Calculated properties

Crystal	Symmetry	System	Functional	Remark	Result
non-crystalline SiO<sub>2</sub> of normal mass density from a bond-switching simulation	-	one HF molecule, at one cell's bottleneck, in a ring of 8 Si and 8 O atoms, centred 2.02 Å from the nearest atom of the undisturbed glass, closest contact H to O 1.50 Å	PBE0-D3(BJ) on r2SCAN+rVV10 geometries	not checked against measurements; the glass is a bond-switching model	percolation barrier for permeation through the glass, measured from the free gas 0.33 eV; bottleneck energy of the easiest diffusion path through the glass, relative to the most stable site 0.78 eV
amorphous In-Ga-Zn-O (In:Ga:Zn = 3:2:1)	-	O atom (bonded to 2 In and 1 Ga; to 3 In and 1 Ga without the defect; 3.27 Å from the defect) at an O vacancy (charge 0; the missing O was bonded to 4 In; nearest metals In at 1.7 Å, In at 2.1 Å, In at 2.1 Å, In at 2.3 Å and Ga at 3.3 Å)	HSE06 on r2SCAN geometries	such values missed their lab check; a learned potential made the glass; the sign means little, as η is near 1	¹⁷O quadrupolar coupling constant C_Q 2.33 MHz
amorphous In-Ga-Zn oxide (In:Ga:Zn = 2:1:3)	-	In atom (bonded to 5 O; 3.85 Å from the defect) at an O vacancy holding one H (charge -1; as H on metal; the missing O was bonded to 1 In and 3 Zn; nearest metals In at 1.6 Å, Zn at 2.0 Å, Zn at 2.0 Å, Zn at 2.2 Å and Zn at 3.1 Å)	DFT-r2SCAN	not checked against measurements; a learned potential made the glass; it may ionize in a larger cell; metals trap two of the electrons, and in HSE06 such forms are almost never as stable as charge +1; without the cell's charged background, about 0.2 eV higher per unit of positive charge; with the core hole its sign may differ	initial-state contribution to the In 1s binding energy shift from the average over In atoms in the defect-free film 0.19 eV; initial-state In 1s core-level shift (CLS) from the same atom's binding energy in the pristine structure -0.03 eV
bare Ge(100) with asymmetric dimers in a p(2×2) arrangement	-	reaction AlCl3 → AlCl2* + Cl* (dissociative adsorption), surface cell area 1.28 nm²	rev-vdW-DF2//r2SCAN+rVV10	r2SCAN+rVV10 missed its lab check on barriers; the saddle may be that of another motion	surface reaction barrier from the adsorbed reactant, E<sub>act</sub> 0.52 eV; E<sub>TS</sub> relative to separated reactants -1.00 eV; energy barrier of the reverse step 0.05 eV; overall reaction barrier, maximum energy rise from any state to a subsequent state 0.52 eV
N_i near the SiO<sub>2</sub>/Si<sub>3</sub>N<sub>4</sub> interface	-	1.2 Å from interface 1 in a-SiO<sub>2</sub>, bonded to 1 N for q = +3 and to 3 Si for q = -3	DFT-HSE06	one site in one model; its rebonding leaves an atom further out short of a bond; the defect moves or rebonds away from this site; not converged with the cell's size; its depth differs with its charge; this method missed its lab check; includes rebonding	optical (vertical) transition level ε<sub>opt</sub>(+2→+1) with respect to the valence band maximum of amorphous Si<sub>3</sub>N<sub>4</sub> 2.25 eV; relaxation energy after the vertical transition from charge +2 to +1 1.96 eV; mass-weighted distortion ΔQ (+2/+1) 21.2 amu^½ Å
Cu-for-Ta substitution in amorphous TaB<sub>2</sub>	-	averaged over the different sites	DFT-r2SCAN	not checked against measurements; a learned potential made the glass; some hops differ from the host atom's; only 2 sites gave a value; sites were chosen for an easy hop of the host's atom	E<sub>b</sub>(solute–V_Ta), neighbouring pair, positive for attraction -0.05 eV
amorphous indium-zinc oxide (2:1 In:Zn)	-	In atom (bonded to 5 O at 2.10 to 2.17 Å), pristine, quenched model 5	LAK on r2SCAN geometries	such values missed their lab check, which had only other elements; a learned potential made the glass; the sign means little, as η is near 1	indium-115 quadrupolar coupling C_Q 208 MHz
HfZrO<sub>4</sub> (HZO)	Pc	(Al<sub>Zr</sub> + W<sub>Hf</sub>) complex, polar orthorhombic phase, Hf and Zr in alternate (001) planes, charge +2, spin 1/2, about C1 symmetry, nucleus: Hf with 7 O at 2.00 to 2.31 Å, 2.28 Å from the atom with the most spin	PBEsol on HSE06 geometries	the isotropic part lacks core polarization	isotropic component of the ¹⁷⁷Hf hyperfine tensor -9.28 MHz; dipolar ¹⁷⁷Hf hyperfine coupling constant T (A∥ = a<sub>iso</sub> + 2T) -0.28 MHz
gaseous Ge(MeCp)	-	name: (methylcyclopentadienyl)germanium	ωB97M-V//ωB97X-D3(BJ)	not checked against measurements	adiabatic electron affinity EA_ad (anion undergoes rearrangement) 0.54 eV
fluorinated α-phase Al<sub>2</sub>O<sub>3</sub>(0001) with 15.3 F per square nanometre	-	reaction Al* + 3 F* + 3 iPrOH(g) → Al vacancy + Al(OiPr)3(g) + 3 HF(g) at a top Al atom (originally bonded to 3 O and 3 F), surface unit cell of 1.37 nm²	rev-vdW-DF2//r2SCAN+rVV10	r2SCAN+rVV10 missed its lab check on which materials etch	energy of the overall reaction per atom removed 5.43 eV
gaseous GeFCl2	-	name: dichlorofluorogermyl radical	binary-encounter-Bethe (BEB) theory on G0W0 levels//ωB97X-D3(BJ)	not checked against measurements	⟨σ<sub>ion</sub> v⟩ for Maxwellian electrons at kT_e = 2 eV 1.5e-16 m³/s; ⟨σ<sub>ion</sub> v⟩ for Maxwellian electrons at kT_e = 3 eV 1.6e-15 m³/s; ⟨σ<sub>ion</sub> v⟩ for Maxwellian electrons at kT_e = 5 eV 1.2e-14 m³/s; ⟨σ<sub>ion</sub> v⟩ for Maxwellian electrons at kT_e = 10 eV 6.9e-14 m³/s
protonolysis reaction HfF<sub>4</sub> + CH<sub>3</sub>CH(CH<sub>3</sub>)OH → Hf(CH<sub>3</sub>CH(CH<sub>3</sub>)O)F<sub>3</sub> + HF in the gas phase	-	-	CCSD(T)//ωB97X-D3(BJ)	the same calculation in ωB97M-V missed its lab check on transition metals' reaction enthalpies	Δ<sub>r</sub>H(298 K) 20.3 kJ mol⁻¹
reconstruction of clean monoclinic HfO<sub>2</sub>(001) in which S was then put in place of O at 11.4 per nm²	-	recoil ejection of HfS from the surface, HfS with its bridging ligands kicked collectively along the outward normal, 2 Hf–O + 4 Hf–S + 2 S–Hf bonds to the surface, Hf depth 1.36 Å below the top atom, cell area 1.06 nm², 0 K	DFT-r2SCAN	-	⟨d(Hf-O)⟩ to the surface before the kick 2.12 Å; ⟨d(Hf-S)⟩ to the surface before the kick 2.65 Å; ⟨d(S-Hf)⟩ to the surface before the kick 2.59 Å; pre-kick Hf-S bond length in the group 2.48 Å; initial net Bader charge of the group 1.23 e; atoms-in-molecules (AIM) charge on the kicked Hf before the impulse 2.30 e
sp²-bonded amorphous BN with a single Ge interstitial	-	E<sub>F</sub> − E<sub>VBM</sub> = E<sub>g</sub>/2	PBEsol on r2SCAN geometries	not checked against measurements; the glass is a bond-switching model; no lower charge was tried; the guest binds to a flaw of the glass in some cells	preferred charge state 0.00 e
second intermediate in the aqueous cleavage of the Si-O bond of SiF3-OHf(OH)3 (a cluster model of a silicate of Hf) by HF	-	3 further explicit waters, etchant at 1 mol/L, associative path; at this point: adduct	B3LYP-D4/C-PCM	-	distance between the central Si and the leaving O 1.691 Å
a shorted capacitor of wurtzite Al0.67Sc0.33N (0001) between Ti-ended TiN(111) electrodes	-	8 cation planes thick, ordered alloy with zigzag chains of the rarer cation, rock-salt TiN strained to fit the film, abrupt single-domain model, with W in place of the metal of the electrode's first plane at its top interface, at the bottom electrode	LDA on r2SCAN+rVV10 geometries	the same calculation in r2SCAN+rVV10 missed its lab check; the electrode is strained by up to 5.6%; an electrode reconstructed; includes any change in the interface's bonding	change in electron barrier height on polarisation reversal (pointing away from the electrode minus towards it) -0.89 eV
the aqueous equilibrium [Pd(C3H3O4)(H2O)3]⁺ ⇌ [Pd(C3H2O4)(H2O)2] + H2O + H⁺	-	ligand, in any protonation state: malonate	ωB97M-V/C-PCM//B3LYP-D4 with no outer waters and a literature proton hydration energy	the same calculation in ωB97M-V/SMD missed its lab check	pK_a at 25 °C -6.3
gaseous TaCl(OMe)	-	name: chloro(methoxo)tantalum	binary-encounter-Bethe (BEB) theory on G0W0 levels//ωB97X-D3(BJ)	not checked against measurements; a ground state's spin is unsure; spin-contaminated	total electron ionization cross section at 8 eV 0.202 Å²; total electron ionization cross section at 10 eV 1.10 Å²; total electron ionization cross section at 12 eV 1.94 Å²; total electron ionization cross section at 15 eV 3.93 Å²; total electron ionization cross section at 20 eV 6.99 Å²; total electron ionization cross section at 30 eV 10.9 Å²
amorphous In-Ga-Zn oxide (In:Ga:Zn = 2:3:1)	-	O atom (bonded to 1 In, 2 Ga and 1 Zn; to 1 In, 1 Ga and 1 Zn without the defect; 3.61 Å from the defect) at an O vacancy holding one H (charge -1; as H on metal; the missing O was bonded to 1 In, 2 Ga and 1 Zn; nearest metals Zn at 1.6 Å, Ga at 2.0 Å, Ga at 2.1 Å, In at 2.5 Å and Ga at 2.9 Å)	LAK on r2SCAN geometries	such values missed their lab check; a learned potential made the glass; it may ionize in a larger cell; metals trap two of the electrons, and in HSE06 such forms are almost never as stable as charge +1	¹⁷O quadrupolar coupling constant C_Q -3.63 MHz
amorphous Ga-Zn oxide (Ga:Zn = 5:1)	-	O atom (bonded to 2 Ga and 1 Zn; 3.15 Å from the defect) at an O vacancy holding one H (charge +1; as H on metal; the missing O was bonded to 3 Ga; nearest metals Ga at 1.7 Å, Ga at 2.3 Å, Ga at 2.5 Å, Ga at 2.9 Å and Ga at 3.3 Å)	DFT-r2SCAN	such values missed their lab check; a learned potential made the glass	¹⁷O quadrupolar coupling constant C_Q 5.20 MHz; asymmetry η<sub>Q</sub> of the quadrupole coupling tensor 0.68
Zr(cyclo[CCHCHCHCH])CpCl2 adsorbed on Si-terminated ZrSi2(021) (axes c < a < b)	-	-	rev-vdW-DF2	-	d<sub>min</sub>(C–Si), adsorbate C to surface Si 1.91 Å; d<sub>min</sub>(C–Zr), adsorbate C to surface Zr 2.62 Å; d<sub>min</sub>(Cl–Zr), adsorbate Cl to surface Zr 2.97 Å; d<sub>max</sub>(Zr-C) within the adsorbate 2.55 Å; max. C-C bond length (adsorbate) 1.45 Å; d(Zr–Cl) in the adsorbate 2.48 Å
HBr on clean IrO<sub>2</sub>(110)	-	coverage 0.83 per nm², reacted: split into Br (on Ir) and H (on O), 1 Br-H bond opened	vdW-DF2	the same calculation in r2SCAN+rVV10 missed its lab check; the thin slab distorts	energy of reactive adsorption from the gas phase, negative for exothermic adsorption -2.59 eV
AlN (aluminum nitride)	-	Ru<sub>Al</sub> defect, charge state -2, 3 unpaired electrons, free-carrier scattering neglected, defect concentration 1 × 10²⁰ cm⁻³, T = 300 K, RTA	PBEsol (partly with r2SCAN force constants) + T-matrix and Boltzmann transport	the same calculation in r2SCAN missed its lab check on dopants that give free carriers; the defect's scattering is probably a little low; leaves out scattering by the defect's spin or reorientation	phonon frequency at 50% cumulative lattice thermal conductivity 4.8 THz; Λ<sub>ph</sub> at 50% cumulative κ<sub>ph</sub> 76 nm
Ga3AlP4	P-43m	Re on Al's site, an ordered alloy, with the pure elements as reservoirs	rev-vdW-DF2 with HSE06 band edges	not checked against measurements	formation energy with the Fermi level at midgap 3.03 eV; energetically most favorable charge state, Fermi level halfway between VBM and CBM 0.00 e